At the MS1 level, SrRh4P3 (space group P4/mmm) shows a density of states within about 0.2 eV of the Fermi energy of 0.314 states/eV per atom. At the HISS level, DyOF (space group R-3m) shows a density of states within about 0.2 eV of the Fermi energy of 1.566 states/eV per atom, a spin polarisation in the vicinity of the Fermi level of -100 % and a maximum local spin moment of 4.932 Bohr magnetons. At the LDA (VWN) level, PdCo5 (space group P-3m1) shows a density of states within about 0.2 eV of the Fermi energy of 1.125 states/eV per atom, a spin polarisation in the vicinity of the Fermi level of -69.65 % and a maximum local spin moment of 1.733 Bohr magnetons. At the HSE12s level, Nb2Rh2In (space group I4/mmm) (remark: doubtful: it relaxed to a cell whose proportions differ from the given one's by over 8%) shows a density of states within about 0.2 eV of the Fermi energy of 0.460 states/eV per atom. At the PBEsol level, AlCo3MoNb3 (space group P-6m2) shows a density of states within about 0.2 eV of the Fermi energy of 0.823 states/eV per atom. According to r2SCAN+D3(BJ), Ag2S3 (space group R-3m) has a density of states within about 0.2 eV of the Fermi energy of 0.452 states/eV per atom. According to r2SCAN, ZrYBa2O6 (space group C2/m) (+0.75% biaxial strain parallel to (010)) has a density of states within about 0.2 eV of the Fermi energy of 1.009 states/eV per atom, a ΔE vs. the undeformed cell of 1.085 meV per atom and a mean in-plane normal stress in the tension-positive convention of 1.721 GPa. According to r2SCAN, PbO2 (space group I41/amd) (+3% (100) biaxial strain, out-of-plane dimension fixed) has a density of states within about 0.2 eV of the Fermi energy of 0.676 states/eV per atom, a ΔE vs. the undeformed cell of 21.49 meV per atom and a mean in-plane normal stress in the tension-positive convention of 6.623 GPa. According to r2SCAN, Mn2WVTa4 (space group P4/mmm) (+3% (001) biaxial strain, out-of-plane dimension fixed) has a density of states within about 0.2 eV of the Fermi energy of 0.736 states/eV per atom, a ΔE vs. the undeformed cell of 45.28 meV per atom and a mean in-plane normal stress in the tension-positive convention of 14.58 GPa. At the SCAN level, Mo3Sb (space group Pm-3n) shows a density of states within about 0.2 eV of the Fermi energy of 0.654 states/eV per atom. According to HISS, NiPd4In (space group Cmmm) (at 3 GPa) (remark: doubtful: it relaxed to a cell whose proportions differ from the given one's by over 8%) has a density of states within about 0.2 eV of the Fermi energy of 0.239 states/eV per atom, a spin polarisation in the vicinity of the Fermi level of 0.51 % and a maximum local spin moment of 0.982 Bohr magnetons. At the LDA level, NiPt2Co (space group P4/mmm) shows a density of states within about 0.2 eV of the Fermi energy of 1.245 states/eV per atom, an average electron speed at the Fermi level of 3.245 10⁵ m/s, a spin polarisation in the vicinity of the Fermi level of -39.67 % and a maximum local spin moment of 1.785 Bohr magnetons.